Computed values

Al2Sc (Fd-3m), antisite disorder, long-range order parameter 0.01, where 1 is ordered and 0 random
functional: DFT (PBEsol)
remark: the lattice partly rebuilt itself on relaxing; a cell changed shape, which a film might not allow
shortest distance from Sc to the nearest Sc: 2.86 Å
shortest distance from Sc to the nearest Al: 2.67 Å
shortest distance from Al to the nearest Al: 2.51 Å